MnFeSn₂ (Fm3̄m, No. 225) | PBEsol | K_0: 104 GPa